FeCoPt in Imm2 by PBEsol => density of states within about 0.2 eV of the Fermi level 1.122 states/eV per atom, mean Fermi velocity 2.729 10⁵ m/s, spin polarisation near the Fermi level -62.40 %, largest spin moment on one atom 2.700 μB
Si5C in P3m1, (11-20) surface, 7.2 Å film by PBE => density of states within about 0.2 eV of the Fermi level 0.198 states/eV per atom